* amorphous InGaZnO4 of low density (5.53 g/cm³), Ga atom (bonded to 4 O; 3.99 Å from the defect) at interstitial H (charge -1; as a hydroxyl; nearest metals Zn at 2.4 Å, Ga at 2.5 Å, In at 2.5 Å, In at 2.8 Å and Ga at 3.2 Å): HSE06 on r2SCAN geometries (remark: such values missed their lab check; a learned potential made the glass; metals trap two of the electrons, and in HSE06 such forms are almost never as stable as charge +1; includes a lasting rearrangement of the glass) quadrupole coupling C_Q of ⁷¹Ga -24.0 MHz